Compound; Symmetry; Functional; Result
CsBa2Br5; I4/mcm; r2SCAN+rVV10; formation energy from the elements -2.4 eV atom⁻¹
LuIrAl; Pnma; GGA-PBE; formation energy from the elements -1.0 eV atom⁻¹
NaGa(CO3)2; R-3; r2SCAN meta-GGA; magnetization M 0.0 μ_B/atom
AuAsTe; Pca21; r2SCAN+D4; formation energy from the elements 0.0 eV atom⁻¹
CaMn3Si4O12; Im-3; r2SCAN+U; "calculated density 4.82 g/cc; decomposition energy (negative if stable) 217 meV/atom"
D03 LaMg3; -; r2SCAN meta-GGA; "calculated density 3.35 g/cc; decomposition energy (negative if stable) -22 meV/atom; E_coh per atom 2.42 eV atom⁻¹; total density of states (TDOS) at EF 0.50 per eV per atom"
ScCu2Be; Fm-3m; r2SCAN meta-GGA; formation energy from the elements -0.1 eV atom⁻¹
CrMn2FeP4; Cc; r2SCAN meta-GGA; volume per atom 12 Å³/atom
Na4Ni3Sb2O10; C2/m; r2SCAN+U; volume per atom 11 Å³/atom
silver tetrafluoroaurate; P4/mcc; r2SCAN meta-GGA; magnetization M 0.0 μ_B/atom
HfCuSi2; P4/nmm; r2SCAN meta-GGA; "calculated density 8.22 g/cc; decomposition energy (negative if stable) 8 meV/atom; E_coh per atom 5.37 eV atom⁻¹; total density of states (TDOS) at EF 0.34 per eV per atom"
NaTl3W2O8; P-3m1; r2SCAN meta-GGA; magnetization M 0.0 μ_B/atom
LaFeNi4; P6222; r2SCAN meta-GGA; "calculated density 8.25 g/cc; E_coh per atom 4.72 eV atom⁻¹; total density of states (TDOS) at EF 0.702 per eV per atom"
Cs2OsO5; P63/mmc; r2SCAN meta-GGA; formation energy from the elements -1.5 eV atom⁻¹
ZnFeO3; R3; HSE06 hybrid DFT; bandgap calculated with the HSE06 hybrid functional 1.53 eV
Mn2Fe6O11; P1; r2SCAN+rVV10; magnetization M 0.1 μ_B/atom